DFT results

Task: estimate the mBEEF result for MoGeSi (C2/c) (remark: doubtful: it includes the strain energy of another functional's geometry).
Answer: formation energy -0.17 eV/atom

Q: What does AM05 give for K2ScInI4Br2 (P-1) (remark: doubtful: it includes the strain energy of another functional's geometry)?
A: The formation energy is -1.34 eV/atom.

Task: estimate the optB88-vdW result for Lu4S3O4 (Amm2) (remark: doubtful: it includes the strain energy of another functional's geometry).
Answer: formation energy -3.11 eV/atom

Q: What does SevenNet-l3i5 (machine-learned potential) give for Fe2RuZn3 (P4/mmm) (remark: doubtful: it relaxed to a cell whose proportions differ from the given one's by over 8%)?
A: The formation energy is 0.09 eV/atom.